TiNbCN (P4/mmm), on the lattice of ZrNbCN; LDA (remark: without LO-TO splitting); highest zone-center phonon frequency 515 cm-1
orthorhombic PbPt5 (Cmmm), same cell size and shape as Pt5Ga; PBEsol (remark: without LO-TO splitting); highest zone-center phonon frequency 211 cm-1
hexagonal GaBNAs (P-6m2), at 1.5 gigapascals; r2SCAN+D3(BJ) (remark: without LO-TO splitting); highest zone-center phonon frequency 949 cm-1
orthorhombic In4As3Bi (Amm2); PBEsol (remark: without LO-TO splitting); highest zone-center phonon frequency 208 cm-1